Computed values

Compound, Space group, Case, Theory, γ_surf [J/m2]
CoRhO3, R-3, "(2-1-16) surface, no spin", r2SCAN, 2.15
Mg2Ni5CuB, I4mm, "(001) surface, no spin", r2SCAN, 2.05
tetragonal CuGeP2, I-42d, "(001)-oriented surface, alternate slab termination", r2SCAN, 0.95
B2 MgPd, -, (211)-oriented surface, PBE, 1.23